Calculated properties

[DD-r2SCAN] AlN, (Zn(Al) + Vac(Al)) complex, charge-state-specific ground-state geometry (remark: the spin is unsure; not checked against measurements): relaxation volume in charge state 0 = 9.5 Å^3, rate of change of formation energy with (001) in-plane biaxial tensile strain at charge 0 = -202 meV/%, strain derivative of the defect formation energy under uniaxial tension along [100], charge state 0 = -72 meV/%
[DD-r2SCAN] GaN, (Li(Ga) + Liᵢ) complex, charge-state-specific ground-state geometry (remark: not checked against measurements): relaxation volume in charge state +1 with the Fermi level at the valence band maximum = 7.2 Å^3, relaxation volume in charge state +1 with the Fermi level at the conduction band minimum = 13.3 Å^3, dE_f/dε_∥ ((001) biaxial strain, tension positive, charge state +1, E_F = E_VBM) = -197 meV/%, strain derivative of the defect formation energy for uniaxial stress along [100] (tensile strain positive), charge state +1, E_F at the VBM, minimum over defect orientations = -71 meV/%, max. dE_f/dε over orientations (uniaxial stress ∥ [100], tensile ε > 0, q = +1, E_F = E_VBM) = -64 meV/%